Computed values

Task: estimate the GGA-PBEsol result for ordered Ge0.5Si0.5O2 (P-421m, #113).
Answer: calculated band gap 2.96 eV

Task: estimate the PBEsol+DMFT result for Ca4Cu2S5O (C2/m).
Answer: largest long-lived d-shell local moment in the paramagnetic state 0.015 μB and highest instantaneous on-site magnetic moment of the d electrons 0.527 μB

Q: What does GGA-PBEsol give for CoNb (Pm-3m)?
A: The magnetic moment per atom is 0.85 μ_B/atom.

Q: What does GGA-PBEsol give for WTi3O8 (Immm, #71) (+2.4% (001) biaxial strain, out-of-plane dimension fixed)?
A: The degree of spin polarisation around E_F is 19.96 % and the maximum site-projected spin moment is 0.422 μB.

Q: What does SevenNet-0 (machine-learned potential) give for MgSnF6 (P-31c, #163)?
A: The enthalpy of formation is -2.86 eV/atom.

Task: estimate the GGA-PBEsol result for InAl3B2N6 (P3m1, #156) (at 10 GPa).
Answer: calculated band gap 1.10 eV

Task: estimate the r2SCAN meta-GGA result for La2Pd3ZnSb4 (P-4m2) (on the lattice of La2Ni3ZnSb4).
Answer: electronic DOS in a window of about ±0.2 eV centered on the Fermi energy 0.325 states/eV per atom

Q: What does HSE06 hybrid DFT give for BeMg2SeTe2 (Imm2)?
A: The calculated E_g^dir is 2.529 eV and the median optical transition energy is 6.268 eV.

Q: What does DFT-LDA give for TaMnRhPt (Pmmm, #47) (120° spin-spiral state)?
A: The calculated band gap is 0.00 eV.

Task: estimate the rigid-ion Morse (force field) result for Ca2SnO4 (Pbam, #55) ((100) plane strained biaxially by +1%).
Answer: strain energy per atom 2.015 meV per atom and average in-plane stress (tensile positive) 2.429 GPa

Task: estimate the r2SCAN meta-GGA result for Nb2Ir3Ru3 (P-3m1).
Answer: enthalpy of formation -0.41 eV/atom

Q: What does PBEsol+SOC give for Mn2N (P-31m, #162) (magnetic ordering: UUD)?
A: The magnetic moment per atom is 0.41 μ_B/atom.

Q: What does HSE06 hybrid DFT give for Cu4Zn2SiGeSe6Te2 (Pm)?
A: The smallest first-neighbour distance of tellurium is 2.516 Å and the maximum distance from Te to its first-shell neighbors is 2.654 Å.

Q: What does PET-MAD-S 1.6 (machine-learned potential) give for Ga13P2 (R-3m, #166)?
A: The Voigt–Reuss–Hill shear modulus is 23.19 GPa, the Young's modulus (Voigt–Reuss–Hill average) is 60.52 GPa, the C11 is 91.66 GPa, the C12 is 38.48 GPa, the C13 is 27.82 GPa and the C33 is 93.70 GPa.

Task: estimate the r2SCAN meta-GGA result for HfV3 (P4/nmm, #129).
Answer: electronic DOS in a window of about ±0.2 eV centered on the Fermi energy 1.458 states/eV per atom

Q: What does GW (G₀W₀@r2SCAN) give for Mn2Cl2BrI (R3m) (+0.5% uniaxial strain along [0001])?
A: The calculated band gap is 3.92 eV.